compound; space group; system; theory; remark; result
amorphous In-Ga-Zn oxide (In:Ga:Zn = 2:1:2); -; "O atom (bonded to 2 In and 1 Ga; 3.25 Å from the defect) at interstitial H (charge -1; as a hydroxyl; nearest metals In at 2.6 Å, In at 2.7 Å, Ga at 2.7 Å, In at 2.8 Å and In at 3.0 Å)"; r2SCAN meta-GGA; "such values missed their lab check; a learned potential made the glass; it may ionize in a larger cell; metals trap two of the electrons, and in HSE06 such forms are almost never as stable as charge +1; includes a lasting rearrangement of the glass"; "¹⁷O quadrupolar coupling constant C_Q -4.43 MHz; asymmetry η_Q of the quadrupole coupling tensor 0.87"
gas-phase ion-pair formation e⁻ + CoCp(py) → Co(py)⁺ + Cp⁻ + e⁻; -; py: pyridine; PBE0-D3(BJ)//ωB97X-D3(BJ); not checked against measurements; 0 K thermochemical limit for the reaction 7.32 eV
MoCl5 on hydroxylated bixbyite In2O3(111) with 3.4 bridging OH per nm²; -; associative (non-dissociative) adsorption at 0.56 nm⁻²; ωB97M-V//r²SCAN+rVV10; "not checked against measurements; partly dissociated, with a bond stretched by over 18%; at best metastable, as a reacted form is lower in r2SCAN+rVV10; a bond of the surface opens"; E_ad (negative values indicate attraction to the surface) -3.97 eV
alpha-aluminum(III) oxide; R-3c, no. 167; substitutional Ta impurity at the Al site (Ta_Al), charge 0, spin 1, about C3 symmetry, nucleus: Ta with 6 O at 2.04 to 2.12 Å, part of the defect and with the most spin; HSE06 hybrid DFT; -; "N↑ − N↓ in the atom's Voronoi cell 1.410 electrons; net s-electron spin within the atom's projector augmented-wave sphere 0.154 electrons; p contribution to the site's PAW-sphere spin magnetisation 0.002 electrons; d-projected spin magnetization within the atom's PAW sphere 1.419 electrons; f-orbital spin population in the atom's PAW sphere 0.001 electrons"
diamond(100)-(2×1) with each dimer atom capped by one H; -; etch step (*C)2(*CH)CH + HCl(g) → (*C)(*CH)CHCl + *CH (HCl breaking the C-C back bond), periodic slab with a lateral area of 1.01 nm²; transition-state theory on HSE06-D3(BJ)//r²SCAN+rVV10 with a CCSD(T) cluster correction; r2SCAN+rVV10 missed its lab check on barriers; "log10(r/s⁻¹) for barrier crossing per vacant site from the gas at 1 Torr and 25 °C -69.8; log10(r/s⁻¹) for barrier crossing per vacant site from the gas at 1 Torr and 250 °C -38.7; log10(r/s⁻¹) for barrier crossing per vacant site from the gas at 1 Torr and 600 °C -22.2; log10(k/s⁻¹) for barrier crossing from the adsorbed state at 25 °C -63.5"
wurtzite aluminium nitride; P63mc, no. 186; Ti–Li complex (Ti_Al–Li_Al), charge +1, spin 1, about C1 symmetry, nucleus: Ti with 4 N at 1.84 to 1.94 Å, part of the defect, 5.0 Å from the atom with the most spin; PBEsol on HSE06 geometries; "not checked against measurements; the ground state is unsure; the sign means little, as η is near 1"; e²qQ/h of ⁴⁷Ti 20.6 MHz
Ta2N (tantalum heminitride); P-31m, no. 162; B interstitial migration, B on the N site with that N atom displaced, slowest direction, along [001]; r²SCAN+rVV10 + harmonic transition-state theory on rescaled r²SCAN geometries and vibrations; "not checked against measurements; the lowest interstitial has a host atom off its site, which may take a high barrier to reach; in the undisturbed crystal it would dissolve less, bind to vacancies more strongly and perhaps move faster; reaching this path from the most stable site may cost more"; "log₁₀ D (D in m²/s) at 100 °C -54.2; log₁₀ D (D in m²/s) at 400 °C -32.7; log₁₀ D (D in m²/s) at 800 °C -22.7; activation energy for diffusion from the Arrhenius slope at 400 °C 3.58 eV; log10 of the diffusion pre-exponential factor D_0 (m²/s) at 400 °C -5.8"
gaseous Ti2(C5Me5)2F6; -; from the crystal with space group P21/c, 6 formula units per primitive cell; rev-vdW-DF2; -; "electric dipole moment 0.03 D; average length of the Ti–F bonds 1.929 Å; average length of the Ti–C bonds 2.368 Å; average bridged Ti–Ti distance 3.329 Å"
Zr2Al2O7 (amorphous); -; reaction Al-O + H2 → Al-H + H-O of one molecule with one Al-O bond, for cleavage of one typical Al–O bond of length 1.73 Å, Al center bound to 4 O, departing O bound to 2 Al and 1 Zr, angles at O of 117° and 130° to the bond; r²SCAN+rVV10; "barely checked against measurements; a learned potential made the glass; other bonds change too; probably about 0.2 eV too low, to judge by coupled cluster on molecules; the search is unsure in glasses with a metal; includes the molecule's move from another atom, where it may react more easily; the attacked bond doesn't fully break"; barrier height from the molecule's lowest-energy configuration adjacent to the bond 0.97 eV
one oxygen atom introduced into the amorphous ZrB2 structure; -; single structural model, most stable position, neighboring zirconium atoms at 2.10, 2.12, 2.14 and 2.19 Å, no zero-point correction; PBEsol on rescaled r²SCAN geometries; "not checked against measurements; a learned potential made the glass"; energy change per atom on dissolving from triplet O2 gas into the most stable site -4.02 eV
amorphous In-Ga-Zn oxide (In:Ga:Zn = 3:2:1); -; In atom (bonded to 6 O at 2.15 to 2.30 Å), defect-free, quenched sample 8; LAK on r²SCAN geometries; "such values missed their lab check, which had only other elements; a learned potential made the glass"; ¹¹⁵In C_Q 132 MHz
one O atom on suspended monolayer hexagonal BN with a 21.8° tilt boundary composed of pentagon and heptagon rings that has B–B bonds; -; after relaxation the defect differs on its two sides, one called upper; transition-state theory on RPBE-D3(0) on r²SCAN+rVV10 geometries; "not checked against measurements; bonds of the sheet break open; only between two bound sites, not for getting free; leaving the opening costs more; rough, by a factor of ten or more; no tunnelling"; "log10 of the barrier-crossing rate through the sheet in s⁻¹, guest landed from above, 25 °C -26.0; log10 of the barrier-crossing rate through the sheet in s⁻¹, guest landed from above, 400 °C -4.3"
Si3Ge:Bi (P-4m2, [Bi] = 3.8×10²⁰ cm⁻³, 1.04% of Si sites); -; chemically ordered alloy, supercell of neutral dopants, mm2 dopant site with 2 Si and 2 Ge nearest neighbors, lattice constants from undoped r2SCAN, SOC not included; HSE06 on r²SCAN geometries; "not checked against measurements; another form is close in energy, and other methods may prefer it; the sampled k-points may miss some valleys"; E_F relative to the CB edge (undoped host, equal number of excess electrons, jellium countercharge) 0.301 eV
borophosphosilicate glass with a 3:2:14 molar ratio of boron to phosphorus to silicon (model composition Si28B6P4O75); -; reaction P-O + HBr → P-Br + H-O of one molecule with one P-O bond, single P–O bond (1.58 Å) chosen for low TS and product energies, attacked P with 4 O neighbours, leaving O with 1 P and 1 Si neighbours at an angle of 137° to the bond; r²SCAN on r²SCAN+rVV10 geometries; "not checked against measurements; the glass is a bond-switching model"; reactant complex energy with respect to the isolated molecule and the empty glass -0.23 eV
Au on Ru's site in amorphous Ru80P20; -; mean over sites; PBEsol on r²SCAN geometries; "the same calculation in r2SCAN missed its lab check; a learned potential made the glass; sites were chosen for an easy hop of the host's atom"; vacancy-mechanism activation energy referenced to Ru self-diffusion, ΔE_m − E_b with E_b positive for attraction -0.77 eV
α-quartz SiO2(0001) with 9.7 geminal silanols per nm², after adding 5.6 HF per nm²; -; one impact of a neutral 25 eV Ar atom, incident along the normal, aimed at a point 0.1 Å from the highest Si atom, on a line that passes 0.63 Å from O 3.1 Å above the top and 0.63 Å from H 2.6 Å above the top, slab at 0 K, at the moment of the greatest force on the projectile; r²SCAN molecular dynamics; one trajectory, not a mean; "instantaneous force on the projectile 22.1 eV/Å; nearest-neighbour projectile–O separation d_NN 1.69 Å; projectile depth coordinate measured from the host's highest atom (positive into the solid) -4.35 Å"